Simulation summary

Formula; Symmetry; Case; Theory; Lattice parameter a [Å]; b [Å]; Lattice constant c [Å]; Mass per unit volume [g/cm3]; avg. NN distance rNN [Å]; Minimum first-shell coordination distance d_min of Nb [Å]
Nb2PtSe6; C2/m, no. 12; pressure: 1 GPa; r2SCAN+D3(BJ); 12.33; 3.368; 10.32; 7.355; 2.521; 2.596